Computed values

compound & space group & theory & V/N [Å3/atom] \\
\hline
α-ditungsten carbide & P3̄m1, #164 & r2SCAN+SOC & 12.5 \\